Formula & Space group & System & Theory & Remark & Formation energy in the +1 charge state with the Fermi level at the valence band maximum [eV] & Formation energy in the 0 charge state with the Fermi level at the valence band maximum [eV] \\
\hline
orthorhombic bismuth triborate & Pca2$_1$, orthorhombic & Cl-on-O substitution, Wyckoff site 4a, (x, y, z) = (0.21, 0.31, 0.54), atomic chemical potentials minimizing the defect formation energy & r2SCAN with HSE06 band edges & further charges may be stable & -0.15 & 4.33 \\